DFT results

Q: What does r2SCAN+rVV10 give for a R-3m BaTiF<sub>6</sub>(01-12)/I23 Bi<sub>12</sub>GeO<sub>20</sub>(110) junction?
A: The interfacial work of separation is 0.466 J m⁻², the minimum interfacial distance is 2.53 Å and the potential step due to the interface dipole is 0.524 eV.